Calculated properties

At the PET-OMat-S (machine-learned potential) level, AgCuCd (Imma) (+1.5% uniaxial strain along [001]) shows a mean atomic volume of 18 Å³/atom. According to DFT (r2SCAN), K2SnBr6 (P21/c) has a mean atomic volume of 34 Å³/atom. At the DFT (PBEsol) level, ScNiO3 (P4mm) shows a mean atomic volume of 10 Å³/atom. At the SevenNet-l3i5 (machine-learned potential) level, CoNi2Si6 (I4/mmm) (biaxial ε∥ = -0.5%, (110) plane) shows a mean atomic volume of 13 Å³/atom.